First-principles data

r²SCAN+rVV10 predicts that a C atom (bonded to O and 2 C; one of 2 alike) of intact adsorbed hexafluoroacetylacetone (enol) on F/a-Al2O3 at 7.2 F atoms nm⁻² (coverage 0.90 per nm²) (remark: one small patch, and a learned potential made the glass; the surface is metastable, as it has a lower form) has a bond length C-O of 1.26 Å, a shortest bond length C-C of 1.39 Å, a longest bond length C-C of 1.54 Å and a height above the adsorbate-free surface's top heavy atom of 1.1 Å.

HSE06 hybrid DFT gives the Sn_Se defect in Mg1 Se4 Zn3 in P-43m (an ordered alloy) (remark: this charge state isn't settled) a distance from the Sn atom to its nearest neighbour, Zn (charge +1) of 2.58 Å, a displacement of the Sn atom from the lattice site (charge +1) of 0.65 Å, a distance from the Sn atom to its nearest neighbour, Zn (charge 0) of 2.55 Å, a displacement of the Sn atom from the lattice site (charge 0) of 0.57 Å, a distance from the Sn atom to its nearest neighbour, Zn (charge -1) of 2.52 Å and a displacement of the Sn atom from the lattice site (charge -1) of 0.13 Å.

ωB97M-V//ωB97X-D3(BJ) gives the gas-phase dissociative ionization e⁻ + ZrH(vinyl)3 → Zr(vinyl)3⁺ (rearranged) + H + 2 e⁻ (remark: not checked against measurements) a thermochemical threshold energy at 0 K of 8.69 eV.

r2SCAN meta-GGA gives an O atom (bonded to 1 In, 1 Ga and 1 Zn; 2.47 Å from the defect) at interstitial H (charge -1; as H on metal; nearest metals In at 1.8 Å, In at 2.3 Å, Ga at 2.4 Å, Ga at 2.7 Å and Ga at 3.1 Å) in amorphous phase of In-Ga-Zn-O with 1:3:2 cation stoichiometry (remark: such values missed their lab check; a learned potential made the glass; usually not the lowest form at this charge; includes a lasting rearrangement of the glass; the sign means little, as η is near 1) a quadrupole coupling C_Q of ¹⁷O of 5.05 MHz and a field-gradient asymmetry η of 1.

r²SCAN with HSE06 band edges predicts that the Ru_Al defect in Al3 As4 In1 in P-43m (an ordered alloy) (remark: less sure for a partly filled d or f shell) has a transition level above valence band (+1/0) of 0.83 eV, a transition level below conduction band (+1/0) of 1.32 eV, a transition level above valence band (0/-1) of 1.51 eV and a transition level below conduction band (0/-1) of 0.64 eV.

r²SCAN+rVV10//rev-vdW-DF2 gives the reaction Ir(MeCp)(chd)* → Ir(cyclo[C(CH2)CHCHCHCH])(chd)* + H* on Ir(211) precovered with 7.7 CO per nm² (1.82 nm² cell, chd: 1,3-cyclohexadiene) (remark: the same calculation in rev-vdW-DF2 missed its lab check on clean surfaces' barriers; an adsorbate's ring lies on the surface, and has nearly left its metal) an activation barrier from the adsorbed reactant of 0.44 eV.

RPBE on r²SCAN geometries predicts that one impact of a neutral 5 eV F atom on bare Mo(110) (incident along the normal, on a line that passes 0.87 Å from Mo at the top and 0.84 Å from Mo 2.1 Å below the top, slab at 0 K, at the moment of the greatest force on the projectile) (remark: not checked against measurements; one trajectory, not a mean) has a potential energy (relative to the slab at rest and the projectile far away) of 2.32 eV.

optB86b-vdW on r²SCAN geometries gives Cd diffusion by exchange with a vacancy in W in Pm-3n (on W's site, paired with a vacancy of W) (remark: not checked against measurements) a migration barrier (in all three dimensions) of 3.05 eV, a top of the highest hop in which the guest moves (above the lowest guest-vacancy pair) of 1.48 eV and a solute-vacancy binding energy (positive if they attract) of 0.59 eV.

HSE06 on r²SCAN geometries gives an O atom (bonded to 3 Ga; 3.64 Å from the defect) at an O vacancy (charge 0; the missing O was bonded to 3 Ga; nearest metals Ga at 1.6 Å, Ga at 1.7 Å, Ga at 2.3 Å, Ga at 3.2 Å and Ga at 3.3 Å) in amorphous Ga-Zn oxide (Ga:Zn = 5:1) (remark: such values missed their lab check; a learned potential made the glass; includes a lasting rearrangement of the glass) a quadrupole coupling C_Q of ¹⁷O of 5.52 MHz.

DD-r²SCAN gives a B_Si-S_C pair in 4H-SiC (in its lowest form at each charge) (remark: its two charges lie on unlike sites or axes; not checked against measurements) a transition level above valence band (+1/0) of 3.10 eV, a pressure coefficient of the transition level's height above the valence band (+1/0) of 5 meV/GPa and a pressure coefficient of the transition level's depth below the conduction band (+1/0) of -2 meV/GPa.

DD-PBE0 on HSE06 geometries predicts that F on N's site next to Mn on Ga's site in wurtzite GaN in P63mc (charge -1, spin 5/2, about C1 symmetry, nucleus: Ga with 4 N at 1.91 to 1.96 Å, 3.19 Å from the atom with the most spin) has a quadrupole coupling eQVzz/h of ⁶⁹Ga of -9.28 MHz and a net spin on the atom (in its Voronoi cell) of 0.008 electrons.

ωB97M-V//r²SCAN+rVV10 predicts that the reaction Al(CH3)3(g) + NH2* → NH(Al(CH3)2)* + CH4(g) (exchange with a surface group; the two bonds swap partners) at a surface Al atom on otherwise adsorbate-free AlN(10-10) surface (a neighbouring N bears H, 1.23 nm² cell) (remark: not checked against measurements) has an adsorption energy before reaction (negative if bound) of -2.36 eV, a reaction energy (from the separated reactants to the separated products) of -2.60 eV, a reaction energy (from the separated reactants to the adsorbed products, before desorption) of -2.98 eV and a desorption energy of the gaseous product of 0.38 eV.

ωB97M-V//ωB97X-D3(BJ) gives the gas-phase protolysis Mo(CH2CHCH2)Cp(CO)2 + CH3CH(CH3)OH → Mo(CH3CH(CH3)O)Cp(CO)2 + CH3CHCH2 (remark: this method missed its lab check on transition metals' reaction enthalpies) a reaction enthalpy at 298 K of 45.2 kJ/mol, a Gibbs energy of reaction at 100 °C and 1 bar of 38.2 kJ/mol, a Gibbs energy of reaction at 200 °C and 1 bar of 37.2 kJ/mol, a Gibbs energy of reaction at 300 °C and 1 bar of 36.4 kJ/mol and a Gibbs energy of reaction at 400 °C and 1 bar of 35.7 kJ/mol.

TASK on r²SCAN geometries predicts that SiGe (F-43m) with Be on 1.56% of the Si sites (3.7×10²⁰ cm⁻³) (ordered alloy, periodic array of neutral dopants, at the undoped r2SCAN lattice, no spin-orbit coupling) (remark: not checked against measurements) has a number of free holes per dopant of 2.

r²SCAN+rVV10 gives a C atom (bonded to 2 H, O and C) of intact adsorbed EtOH on bare Si0.5Ge0.5(100), with buckled dimers (p(2×2)) (coverage 0.82 per nm²) (remark: one random arrangement of the alloy) a bond length C-H of 1.09 Å, a bond length C-O of 1.48 Å, a bond length C-C of 1.50 Å and a height above the adsorbate-free surface's top heavy atom of 1.2 Å.

HSE06 hybrid DFT gives the W_Pb defect in O6 Pb2 Ti1 Zr1 in R3m (on the 3a site with 9 O neighbours at a mean 2.77 Å) (remark: a charge may not be stable; a further charge may be stable) a lowest stable charge of -4 e.